Computed values

Al2MnCu (P4/mmm), (110)-oriented surface, 4.0 Å film
functional: DFT-r2SCAN
remark: doubtful: it includes the strain energy of another functional's geometry
surface formation energy: 1.4 J m-2